Simulation summary

Within r2SCAN+D3(BJ), a neutral H interstitial in TaW3S3Se5 (space group P3m1) (36-atom cell) is found to have a largest shift of a host atom of 0.035 Å.

Within HSE06+D3(BJ), a neutral Pd vacancy in PdF5 (space group C2/c) (36-atom cell, Pd-rich) (remark: doubtful: it includes the strain energy of another functional's geometry) is found to have a defect formation energy of 5.8 eV.

Within r2SCAN meta-GGA, SrCa₂Zn₂(100) (space group I4/mmm) (7.4-Å-thick slab) is found to have a work function of 2.7 eV.

Neutral interstitial Sc in Sc₄SbTe₃ (space group I4/mmm) (supercell size: 32 atoms, reference: pure elements) was studied in r2SCAN-L (remark: doubtful: it includes the strain energy of another functional's geometry), where its defect formation energy equals 4.0 eV.